formula; symmetry; system; functional; remark; result
Ti2CrAg; P4/mmm; -; r²SCAN+rVV10; -; "density of electronic states g(E) within roughly 0.2 eV on either side of the Fermi level 0.871 states/eV per atom; mean Fermi speed 3.079 10⁵ m/s"
monoclinic LuYGe2O7; C2; -; MACE-MPA-0 (machine-learned potential); -; "transverse sound velocity vt of the polycrystalline aggregate 2.882 km s⁻¹; θD^el 398.9 K"
hexagonal Sn2RuLa6; P-62m; (10-10) surface, thickness t = 14.5 Å; PBEsol; -; density of electronic states g(E) within roughly 0.2 eV on either side of the Fermi level 1.121 states/eV per atom
rhombohedral V2S3; R-3c; (11-20) surface, thickness t = 11.2 Å; HISS; -; largest local magnetic moment (spin contribution) 1.904 μ_B
RhIn4; P4/mmm; (001) surface, 12.0 Å film; PBEsol; -; surface formation energy 0.64 J/m^2
Mn2Ge; -; (10-10)-oriented film, ≈14 Å thick, Mn → Ni substitution at the outermost Mn sites; PBEsol; -; net magnetization 1.20 μB per atom
monoclinic RbO2F2; C2/m; (100) surface, thickness t = 13.3 Å; PBEsol; -; work function 5.95 eV
Fe2Co2Al7; C2/m; (010) surface, 11.1 Å film; MS1; doubtful; work function 3.98 eV